Computed values

We ran rev-vdW-DF2 on atomic H adsorbed on Al-terminated γ-TiAl(110) precovered with 17.5 Al per nm² (slab area 1.37 × 10⁻¹⁴ cm² per cell) (remark: this method missed its lab check on clean surfaces) and found that its formation energy referenced to gas-phase H2 is -0.08 eV and its ΔE_ads relative to the clean surface (positive = weaker adsorption) is 0.49 eV. When H interstitial in amorphous Ga-Zn-O (Ga:Zn = 1:1) (mean over 8 sites with 1 Ga + 1 Zn around the site, Fermi level at the conduction band minimum, against ½H2) is calculated with DFT-HSE06 (remark: a learned potential made the glass; not checked against measurements), the formation energy E_form at net charge -1, using only hydride-type structures at net charge -1 is 0.70 eV. When CH3CHCHC adsorbed on Ir(100) is calculated with optB88-vdW//rev-vdW-DF2 (remark: the same calculation in rev-vdW-DF2 missed its lab check), the ΔEf [CH4(g)/H2(g) reference] is 2.62 eV. We ran DFT-HSE06 on a Si vacancy near the interface of Si4O5N2 on Si(001) (7.7 Å into the Si from interface 1, at a site bonded to 4 Si, Fermi level at the VBM of Si, against Si) (remark: one site in one model; not checked against measurements) and found that its ΔEf, charge state +2 is 4.04 eV, its ΔEf, charge state -1 is 4.65 eV and its ΔEf, charge state -2 is 5.69 eV. When CHOH adsorbed on Ru(0001) precovered with 1.3 cod per nm² (1.59 nm² cell, cod: 1,5-cyclooctadiene) is calculated with rev-vdW-DF2 (remark: this method missed its lab check on clean surfaces; an adsorbed state may be short-lived), the formation energy referenced to gas-phase CH4, H2O and H2 is 1.32 eV. We ran RPBE//rev-vdW-DF2 on MoO(acac)2(OH) adsorbed on Mo(111) (acac: acetylacetonate) (remark: the same calculation in rev-vdW-DF2 missed its lab check; close to its periodic image, so may depend on the cell's size) and found that its ΔEf [Mo(s), CH4(g), H2O(g), H2(g) reference] is 8.52 eV. We ran rev-vdW-DF2 on CH3C(O)2CHC(O)O adsorbed on Rh(100) (remark: this method missed its lab check) and found that its formation energy referenced to gas-phase CH4, H2O and H2 is 4.49 eV. When near-interfacial O_i defect in an a-Al2O3/a-In3GaZn2O8 stack (2.3 Å into the amorphous Al2O3 from interface 1, bonded to 2 O at charge +2, bonded to 1 Al + 1 In + 1 Zn at charge -2, Fermi level at the VBM of amorphous In3GaZn2O8, against O2 molecules) is calculated with HISS (remark: one site in one model; not converged with the cell's size; its depth differs with its charge; not checked against measurements), the ΔEf, charge state +2 is -1.07 eV. When a Ga vacancy near the interface of Al2O3 on In0.5Ga0.5As(110) (1.0 Å into the In0.5Ga0.5As from interface 1, the upper (110) face of In0.5Ga0.5As against Al2O3, at a site bonded to 3 As + 1 O, Fermi level at the VBM of In0.5Ga0.5As, against α-Ga) is calculated with HISS (remark: one site in one model; the defect moves or rebonds away from this site; not converged with the cell's size; a hybrid's energy for a metal is a doubtful reference; not checked against measurements), the ΔEf, charge state +3 is 2.11 eV. When a tungsten vacancy close to the a-HfO2/ML-WSe2 interface (3.2 Å into the monolayer WSe2 from interface 1, at a site bonded to 6 Se, Fermi level at the VBM of monolayer WSe2, against bcc W) is calculated with HISS (remark: one site in one model; the carrier is trapped on other atoms nearby; not converged with the cell's size; a hybrid's energy for a metal is a doubtful reference; not checked against measurements), the ΔEf, charge state -3 is 8.08 eV. When interstitial H in amorphous In-Zn oxide (In:Zn = 2:1) (mean over 8 sites with 3 In around the hydroxyl's O, Fermi level at the conduction band minimum, against ½H2) is calculated with DFT-HSE06 (remark: a learned potential made the glass; not checked against measurements), the ΔEf (charge +1) is -1.20 eV. When oxygen vacancy (V_O) in amorphous indium gallium zinc oxide with In:Ga:Zn = 3:1:1 (mean of 3 O sites each with 4 In nearest neighbours, EF = E_CBM, ½O2 reference) is calculated with DFT-HSE06 (remark: a learned potential made the glass; not checked against measurements), the ΔEf (charge +2) is 2.79 eV.